Ni8IrPt2 [P-1], 193Ir Mössbauer spectrum by r2SCAN → isomer shift against Ir metal (Ir) 0.61 mm/s